## RuO₂(110) surface without adsorbates, reaction WF6 → WF5* + F* (dissociative adsorption), in-plane supercell area 1.18 nm²
r2SCAN+rVV10 results
remark: r2SCAN+rVV10's magnetism here may be an artefact
d(W–F) at the TS (bond cleaved): 2.55 Å
lower bound on the magnitude of the imaginary frequency at the transition state: 52 cm⁻¹